{"formula": "BiYLi2Te4", "sg": "P2/m", "case": "neutral Li antisite on the Te site (next to 2 Bi, 3 Li and 1 Y), 32 atoms/cell", "xc": "r2SCAN", "calculated widest band gap in the vicinity of the Fermi level [eV]": 0.409, "calculated ε(lowest unoccupied) − ε(highest occupied) [eV]": 0.230}
{"formula": "Mg2GeSiN4", "sg": "Pmn21", "xc": "HSE06", "calculated widest band gap in the vicinity of the Fermi level [eV]": 4.000, "calculated ε(lowest unoccupied) − ε(highest occupied) [eV]": 4.000}
{"formula": "Hg4Cd12PS15", "sg": "Imm2", "xc": "LC-ωPBE", "calculated widest band gap in the vicinity of the Fermi level [eV]": 2.267, "calculated ε(lowest unoccupied) − ε(highest occupied) [eV]": 0.000}
{"formula": "Ca2AsH", "sg": "Cmcm", "xc": "PBEsol", "calculated widest band gap in the vicinity of the Fermi level [eV]": 0.950, "calculated ε(lowest unoccupied) − ε(highest occupied) [eV]": 0.950}
{"formula": "BrCl", "sg": "Cmcm", "case": "neutral Cl-on-Br antisite, 32-atom cell", "xc": "r²SCANh", "calculated widest band gap in the vicinity of the Fermi level [eV]": 2.705, "calculated ε(lowest unoccupied) − ε(highest occupied) [eV]": 2.705}
{"formula": "Al2In3N5", "sg": "Imm2", "measured": "Al0.40In0.60N (alloy, P63mc): optical gap = 2.3 eV (film, 298 K, apparent gap, high residual carrier concentration, optical transmittance)", "xc": "HSE06", "calculated widest band gap in the vicinity of the Fermi level [eV]": 1.564, "calculated ε(lowest unoccupied) − ε(highest occupied) [eV]": 1.564}
{"formula": "Mg4SSe3", "sg": "Pmn21", "case": "Cl substitutional on S, 1 out of 4", "xc": "HSE06", "calculated widest band gap in the vicinity of the Fermi level [eV]": 3.556, "calculated ε(lowest unoccupied) − ε(highest occupied) [eV]": 0.000}
{"formula": "InSbCl6", "sg": "P312", "case": "neutral Cl self-interstitial, 24 atoms/cell", "xc": "r²SCAN+D3(BJ)", "calculated widest band gap in the vicinity of the Fermi level [eV]": 1.976, "calculated ε(lowest unoccupied) − ε(highest occupied) [eV]": 0.830}
{"formula": "KBr3 (potassium tribromide)", "sg": "R-3m", "case": "neutral Br vacancy defect (2-fold site), 32 atoms/cell", "xc": "HSE06", "calculated widest band gap in the vicinity of the Fermi level [eV]": 2.850, "calculated ε(lowest unoccupied) − ε(highest occupied) [eV]": 0.159, "net spin magnetization integrated over the cell [μB]": 1, "maximum local spin moment [μB]": 0.397}
{"formula": "wurtzite indium nitride", "sg": "P63mc", "measured": "band gap = 0.7 eV (wurtzite, 298 K, approximate)", "xc": "HISS", "calculated widest band gap in the vicinity of the Fermi level [eV]": 1.355, "calculated ε(lowest unoccupied) − ε(highest occupied) [eV]": 1.355}
{"formula": "Ga3In4P7", "sg": "R3m", "case": "As substitutional on P (site 7 of 7), 1 out of 21", "xc": "LDA", "calculated widest band gap in the vicinity of the Fermi level [eV]": 0.442, "calculated ε(lowest unoccupied) − ε(highest occupied) [eV]": 0.442}
{"formula": "AlIn3Zn2O8", "sg": "R-3m", "case": "Cd substitutional on In, 1 out of 6", "xc": "PBEsol", "calculated widest band gap in the vicinity of the Fermi level [eV]": 1.246, "calculated ε(lowest unoccupied) − ε(highest occupied) [eV]": 0.000}
{"formula": "Tl3AgTe2", "sg": "P21/c", "case": "Pb substitutional on Tl (12-fold site), 1 out of 12", "xc": "LDA", "calculated widest band gap in the vicinity of the Fermi level [eV]": 0.311, "calculated ε(lowest unoccupied) − ε(highest occupied) [eV]": 0.000}
{"formula": "Li2CrCl4", "sg": "C2/c", "case": "neutral Cr interstitial, 28-atom cell", "xc": "DD-RSH-CAM", "remark": "not the ground state; doubtful: the k-mesh, or the interpolation on it, may be too coarse", "calculated widest band gap in the vicinity of the Fermi level [eV]": 1.437, "calculated ε(lowest unoccupied) − ε(highest occupied) [eV]": 1.437}
{"formula": "Ag5PO4Se", "sg": "P4/nmm", "case": "Si substitutional on P, 1 out of 4", "xc": "PBEsol", "calculated widest band gap in the vicinity of the Fermi level [eV]": 0.210, "calculated ε(lowest unoccupied) − ε(highest occupied) [eV]": 0.000}
{"formula": "cubic titanium disulfide", "sg": "Fd-3m", "case": "Si substitutional on Ti, 1 out of 16", "measured": "undoped TiS2 (C6 (CdI2 type), P-3m1): optical gap = 0.7 eV (298 K, near-stoichiometric, slightly Ti-rich)", "xc": "HSE06", "calculated widest band gap in the vicinity of the Fermi level [eV]": 0.343, "calculated ε(lowest unoccupied) − ε(highest occupied) [eV]": 0.343}
{"formula": "Zn3AsCl3", "sg": "Pm", "xc": "SOGGA11-X", "calculated widest band gap in the vicinity of the Fermi level [eV]": 3.603, "calculated ε(lowest unoccupied) − ε(highest occupied) [eV]": 3.603}
{"formula": "Ga2In4PAs5", "sg": "C2", "case": "neutral In vacancy defect (next to 4 As), 36 atoms/cell", "xc": "HSE06", "calculated widest band gap in the vicinity of the Fermi level [eV]": 0.495, "calculated ε(lowest unoccupied) − ε(highest occupied) [eV]": 0.000}
{"formula": "Mg3Sn2ZnO6", "sg": "Pm", "xc": "GW (G0W0 from PBE)", "calculated widest band gap in the vicinity of the Fermi level [eV]": 2.831, "calculated ε(lowest unoccupied) − ε(highest occupied) [eV]": 2.831}
{"formula": "InCaCl3", "sg": "Cmcm", "case": "neutral H interstitial, 30 atoms/cell", "xc": "rVV10", "calculated widest band gap in the vicinity of the Fermi level [eV]": 1.615, "calculated ε(lowest unoccupied) − ε(highest occupied) [eV]": 0.325}
{"formula": "Sr2As", "sg": "I4/mmm", "case": "Ge substituting for As, 1 in 10", "xc": "HSE06", "calculated widest band gap in the vicinity of the Fermi level [eV]": 0.280, "calculated ε(lowest unoccupied) − ε(highest occupied) [eV]": 0.000, "net spin magnetization integrated over the cell [μB]": 1, "maximum local spin moment [μB]": 0.027}
{"formula": "PdMnO4", "sg": "P21/c", "case": "Cu substitutional on Pd, 1 out of 6", "xc": "HSE06", "remark": "doubtful", "calculated widest band gap in the vicinity of the Fermi level [eV]": 0.810, "calculated ε(lowest unoccupied) − ε(highest occupied) [eV]": 0.000, "net spin magnetization integrated over the cell [μB]": 1, "maximum local spin moment [μB]": 2.887}
{"formula": "Cu2MgSiS2Se2", "sg": "C2", "case": "neutral Si antisite on the Mg site, 32 atoms/cell", "xc": "HSE06", "calculated widest band gap in the vicinity of the Fermi level [eV]": 0.642, "calculated ε(lowest unoccupied) − ε(highest occupied) [eV]": 0.642}
{"formula": "Cu2CaO2", "sg": "I41/amd", "case": "Co substitutional on Cu, 12.5% Co-doped", "xc": "mBJ", "calculated widest band gap in the vicinity of the Fermi level [eV]": 1.704, "calculated ε(lowest unoccupied) − ε(highest occupied) [eV]": 1.704}